Calculations on the reaction [CH2O]* + Hf(MeCp)2Me(OMe) → Me* + [CH2O]Hf(MeCp)2(OMe)* (Hf(MeCp)2Me(OMe) = methoxo(methyl)bis(methylcyclopentadienyl)hafnium) at a full inhibitor layer of trimethoxy(propyl)silane (bound by Si(nPr)(OMe)3 → SiC5H13O2* + CH2O* + ½ H2; 2.0 per nm²) on pristine W(110) (surface cell area 1.48 nm²) with optB88-vdW//r2SCAN+rVV10 (remark: not checked against measurements; from a constrained structure, not a true saddle) yield a TS energy relative to separated reactants of 0.75 eV and an activation energy from the adsorbed state of 2.13 eV.
Calculations on the reaction [C2H3O2]* + Hf(NEtMe)4 → NEtMe* + [C2H3O2]Hf(NEtMe)3 (Hf(NEtMe)4 = tetrakis(ethylmethylamido)hafnium) at a full inhibitor layer of acetic acid (bound by AcOH + OH* → C2H3O2* + H2O; 3.4 per nm²), less one molecule per cell, on amorphous SiO₂ with 4.1×10¹⁴ OH/cm² (surface cell area 1.45 nm²) with HSE06-D3(BJ)//r2SCAN+rVV10 (remark: not checked against measurements; from a constrained structure, not a true saddle; one patch of a glass that a learned potential made; the slab has a lower form) yield a TS energy relative to separated reactants of -0.19 eV and an activation energy from the adsorbed state of 0.70 eV.